When gaseous Ta(CF3)F4⁻ (doublet, anion of: tetrafluoro(trifluoromethyl)tantalum) is calculated with ωB97X-D3(BJ), the Hirshfeld charge on Ta is 0.59 e, the Hirshfeld charge on the CF₃ group is -0.38 e, the stockholder (Hirshfeld) charge on each F atom attached solely to the central Ta is -0.30 e, the Hirshfeld ρs(Ta) is 0.81, the spin population on CF₃ (Hirshfeld) is 0.08 and the Hirshfeld spin population per terminal F on the central Ta is 0.04. When gaseous TaS⁺ (triplet, cation of: tantalum monosulfide) is calculated with ωB97X-D3(BJ) (remark: a ground state's spin is unsure), the Hirshfeld charge on Ta is 1.00 e, the Hirshfeld charge on S is 0.00 e, the Hirshfeld ρs(Ta) is 2.09 and the Hirshfeld ρs(S) is -0.09. When gaseous Ta(tBu)F4⁻ (doublet, anion of: (tert-butyl)tetrafluorotantalum) is calculated with ωB97X-D3(BJ), the Hirshfeld charge on Ta is 0.59 e, the Hirshfeld partial charge of the t-Bu group is -0.34 e, the partial charge per F atom (Hirshfeld) is -0.32 e, the Hirshfeld ρs(Ta) is 0.80, the Hirshfeld spin population on the tert-butyl ligand is 0.08 and the unpaired spin population on each fluorine from Hirshfeld analysis is 0.02. When gaseous TaCl5(NCMe) (name: (acetonitrile)pentachlorotantalum) is calculated with ωB97X-D3(BJ), the Hirshfeld charge on Ta is 0.57 e, the lowest Hirshfeld (stockholder) charge at any one chlorine centre is -0.18 e, the maximum Hirshfeld partial charge among the Cl atoms is -0.10 e and the Hirshfeld charge on the acetonitrile ligand is 0.27 e. When gaseous TaH2Cl3 (name: trichlorodihydridotantalum) is calculated with ωB97X-D3(BJ), the Hirshfeld charge on Ta is 0.56 e, the partial charge per H atom (Hirshfeld) is -0.10 e, the lowest Hirshfeld (stockholder) charge at any one chlorine centre is -0.13 e and the maximum Hirshfeld partial charge among the Cl atoms is -0.11 e. When gaseous TaCl4(OMe)⁻ (doublet, anion of: tetrachloro(methoxo)tantalum) is calculated with ωB97X-D3(BJ), the Hirshfeld charge on Ta is 0.47 e, the lowest Hirshfeld (stockholder) charge at any one chlorine centre is -0.36 e, the maximum Hirshfeld partial charge among the Cl atoms is -0.29 e, the Hirshfeld (stockholder) charge of coordinated methoxide is -0.19 e, the Hirshfeld ρs(Ta) is 0.79 and the lowest Hirshfeld spin population on a single Cl atom is 0.05. We ran ωB97X-D3(BJ) on gaseous Ta(NtBu)Br⁺ (doublet, cation of: bromo(tert-butylimido)tantalum) and found that its Hirshfeld charge on Ta is 0.93 e, its tert-butylimide ligand charge (Hirshfeld) is 0.04 e, its Hirshfeld charge on Br is 0.04 e, its Hirshfeld ρs(Ta) is 1.02, its tert-butylimido Hirshfeld spin population is -0.03 and its Hirshfeld ρs(Br) is 0.01. When gaseous Ta(O)Me3⁻ (doublet, anion of: trimethyloxotantalum) is calculated with ωB97X-D3(BJ), the Hirshfeld charge on Ta is 0.48 e, the Hirshfeld charge on O is -0.52 e, the lowest net Hirshfeld charge of an individual CH₃ ligand is -0.33 e, the most positive methyl ligand charge (Hirshfeld) is -0.31 e, the Hirshfeld ρs(Ta) is 0.81 and the Hirshfeld ρs(O) is 0.00.